Within HSE (33% exact exchange), GaN, doped with 10^15 cm⁻³ Mg, grown at 920 °C with anion share 1 is found to have an acceptor level above the valence band maximum of 0.461 eV. Within VASP (PBEsol), Cu2O (dopant: Ca, doping density: 10^17/cm³, growth: 630 °C at anion share 0) is found to have an acceptor level above the valence band maximum of 0.145 eV and a log₁₀ of the concentration of compensating charges in cm⁻³ of 13.7. a crystal of GeO2 with aluminum doping of 10^15 per cm³, thermally annealed at 1000 °C following 1200 °C growth at anion share 1 under hydrogen at 10^0 bar was studied in VASP (PBEsol) (remark: hydrogen from H2 or its compound with the anion, whichever gives it the lower chemical potential), where its acceptor level above the valence band maximum equals 0.112 eV. CuGaSe2, doped with 10^16 cm⁻³ Zn and 10^20.7 cm⁻³ Ag, grown at 950 °C with anion share 1 and copper share 1 and 10^0 bar of hydrogen, annealed at 400 °C was studied in HSE (33% exact exchange), where its acceptor level above the valence band maximum equals 0.0408 eV. beryllium-doped c-BN with a doping level of 10^18.2/cm³, grown in a hydrogen ambient at 10^0 bar (T_growth = 1400 °C, anion share = 1) was studied in VASP (PBEsol with hybrid band edges) (remark: hydrogen from H2 or its compound with the anion, whichever gives it the lower chemical potential), where its acceptor level above the valence band maximum equals 0.378 eV. Within VASP (PBEsol), AlN (dopant: Mg, doping density: 10^17/cm³, growth: 1250 °C at anion share 1) is found to have an acceptor level above the valence band maximum of 0.253 eV. GaAs (dopant: Be, doping density: 10^18.85/cm³, growth: 900 °C at anion share 0.54) was studied in HSE (33% exact exchange) with PBEsol spin-orbit shift, where its acceptor level above the valence band maximum equals 0.0205 eV. Within HSE (25% exact exchange in Si, 33% in Ge), 10^20.45 cm⁻³ Ga-doped germanium grown at a temperature of 450 °C is found to have an acceptor level above the valence band maximum of 0.00983 eV.